DFT results

[r2SCAN+rVV10] clean Ru(0001) surface, reaction Hf(NEtMe)4 → Hf(NEtMe)3* + NEtMe* (Hf(NEtMe)4 = tetrakis(ethylmethylamido)hafnium) at a full inhibitor layer of pyridine (bound by pyridine → pyridine*; 2.5 per nm²), simulation cell cross-section 1.57 nm² (remark: an unconfirmed saddle; the inhibitors move aside, over an unknown barrier): Hf–N distance of the forming or breaking bond in the activated complex = 3.08 angstrom, N–Ru distance of the forming or breaking bond in the activated complex = 2.12 angstrom
[LAK on r2SCAN geometries] a-In-Zn-O (cation ratio In:Zn = 2:1), O atom (bonded to 3 In; 2.48 Å from the defect) at an O vacancy holding two H (charge +2; as one H on metal and a hydroxyl; the missing O was bonded to 2 In and 2 Zn; nearest metals In at 2.0 Å, Zn at 2.1 Å, In at 2.7 Å, Zn at 3.3 Å and Zn at 3.4 Å) (remark: such values missed their lab check; a learned potential made the glass): ¹⁷O QCC (C_Q) = 4.12 MHz
[ωB97X-D3(BJ)] gaseous NiCl2(OH2)⁺, doublet, cation of: aquadichloronickel: shortest Ni–Cl bond length (central atom to ligand) = 2.124 angstrom, maximum Ni–Cl distance (central atom to ligand) = 2.174 angstrom, internuclear separation R(Ni–O) = 1.946 angstrom, chlorine–nickel–chlorine angle = 75 degrees, smallest angle between Ni–Cl and Ni–O bonds at the same Ni atom = 112 degrees, widest Cl–Ni–O angle = 141 degrees
[RPBE//rev-vdW-DF2] scission of surface-bound Mo(CH₂CHCHCH₂)₂(CH₂CHCCH₂) into surface-bound Mo(CH₂CHCHCH₂)₂ and CH₂CHCCH₂ on Mo(110) (remark: only an estimate, as no saddle converged; further bonds break past the saddle): forward barrier E_a,fwd, referenced to the adsorbed reactant = 0.45 eV
[ωB97M-V//ωB97X-D3(BJ)] gaseous Mo(CO)4(PH3), name: tetracarbonyl(phosphine)molybdenum: positive-ion energy change on relaxing from the neutral's geometry = -0.33 eV, energy of the relaxed anion relative to the anion at the neutral geometry = -0.13 eV
[rev-vdW-DF2] CH₃Cl(a) → CH₃(a) + Cl(a) on the Ir(111) facet (remark: a stray imaginary mode, so a lower structure may lie near; the program warned about an electronic state): C-Cl bond length in the transition state (breaking bond) = 2.53 angstrom, ν_imag of the transition state (magnitude, slab frozen) = 329 1/cm, net Bader charge of the adsorbate at the transition state = -0.15 e, ZPE(TS) − ZPE(reactant state) = -0.11 eV
[DFT-HSE06] wurtzite ZnO (P6₃mc), migration of the cobalt interstitial, path: the lowest for long-range travel within one plane, charge +2 (remark: a rival form or path lies close; the supercell may bias an open shell's anisotropy; a doubtful electronic state; not checked against measurements): strain derivative of the migration barrier for biaxial strain in the (001) plane (tensile positive) = -10 meV/%, smallest signed change in migration barrier per unit tensile strain over all orientations, uniaxial stress along [100] = -15 meV/%, (∂E_m/∂ε)_max over orientations, uniaxial stress along [100], tension positive = 13 meV/%
[r2SCAN-D4//ωB97X-D3(BJ)] cleavage of the SeBr–NH₂ bond in gas-phase SeBr(NH₂) (remark: not checked against measurements): BDE(0 K) = 2.42 eV
[DFT-r2SCAN] the Σ33 (225)[1-10] symmetric tilt grain boundary in fcc Au (remark: may include another fault beside the boundary; a lower structure may exist; may depend on the cell's size): shortest Au-Au contact = 2.72 angstrom
[harmonic transition-state theory on RPBE//rev-vdW-DF2] reaction of adsorbed Al(CH₃)₂ with adsorbed WO₂Cl₂ to form adsorbed Al(CH₃)₂Cl and WO₂Cl on W(110) (remark: only an estimate, as no saddle converged): lg(k_rev/s⁻¹) at 300 °C, site-normalised, unit coverages = 6.6
[scalar-relativistic r2SCAN] single gas-phase pair of neutral Rb and Rh atoms, lowest-energy electronic solution found, vs. two non-interacting atoms (remark: not checked against measurements): interaction energy ΔE_int at 0.3 Å = 10081.5 eV, interaction energy ΔE_int at 0.35 Å = 6804.6 eV, interaction energy ΔE_int at 0.4 Å = 4834.9 eV, interaction energy ΔE_int at 0.45 Å = 3415.3 eV, interaction energy ΔE_int at 0.5 Å = 2443.6 eV, interaction energy ΔE_int at 0.6 Å = 1359.4 eV
[DFT-HSE06] cubic Y₂O₃ (Ia3̄), V_{O}-V_{O} associate, lowest-energy structure taken separately for each charge (remark: the supercell may bias an open shell's anisotropy; not checked against measurements): (0/-1) charge transition level above the VBM at -1.5% hydrostatic volume change = 5.261 eV, (0/-1) charge transition level above the VBM at +1.5% hydrostatic volume change = 5.201 eV, E_v-referenced 0/-1 charge-state transition energy at -2% biaxial strain in the (001) plane, most favourable orientation = 5.257 eV, E_v-referenced 0/-1 charge-state transition energy at +2% biaxial strain in the (001) plane, most favourable orientation = 5.139 eV, (0/-1) charge transition level above the VBM at -1% strain under uniaxial stress along [110], most favorable defect orientation = 5.224 eV, (0/-1) charge transition level above the VBM at +1% strain under uniaxial stress along [110], most favorable defect orientation = 5.213 eV
[ωB97M-V/SMD//B3LYP-D4] Si–Ge bond oxidation by H₂O₂ in aqueous solution for the Si(OSiH₃)₂(GeH₃)-GeH₃ cluster model of SiGe beneath its native oxide, 3 additional explicit water molecules, 1 M etchant, stepwise oxidation (remark: this method missed its lab check; ωB97M-V's barriers for Ge and SiGe are far above those from measured etch rates): ΔE‡_elec(gas) contribution to ΔG‡ (25 °C) = -3.9 kJ/mol, continuum solvation contribution to the Gibbs energy of activation at 25 °C = 36.6 kJ/mol, ZPE part of the Gibbs barrier (25 °C) = 5.6 kJ/mol, thermal enthalpy contribution to the Gibbs free energy of activation at 25 °C = -6.0 kJ/mol, entropy correction (-TΔS) to the Gibbs activation energy at 25 °C = 70.5 kJ/mol
[r2SCAN+rVV10] an uncharged 180° domain wall in a CuInP2S6-type monolayer of CuInP2S6, at +4% biaxial strain, started between two rows of mobile ions, two walls per 4 cells (remark: not checked against measurements; the wall may be at a saddle, and functionals differ widely): domain wall energy (negative if stripe domains are favored) = -21.54 meV/Å, wall width (from the steepest gradient between rows) = 5.5 Å, ratio of the peak polar displacement between domain walls to that of the monodomain layer = 1.03
[DFT-HSE06] interstitial hydrogen in low-density amorphous InGaZnO₄ (5.53 g/cm³), 168-atom supercell, sample 7 (remark: a learned potential made the glass; not checked against measurements; the RPA puts such levels lower in energy): conduction band minimum minus the (+1/-1) transition level from the lowest formation energy over sites in each charge state (only the hydride included for -1) = -0.54 eV, +1/-1 transition level depth below the conduction band edge, from the global-minimum site of each charge state = -0.24 eV
[harmonic transition-state theory on RPBE//rev-vdW-DF2] the reaction C6H6* → cyclo[CCHCHCHCHCH]* + H* on Al-terminated γ-TiAl(110) (remark: the reactant is unbound in this method, so this means little): log10 k_fwd (s⁻¹) at 200 °C = -0.7, log10 k_fwd (s⁻¹) at 300 °C = 1.6, log10 k_fwd (s⁻¹) at 400 °C = 3.2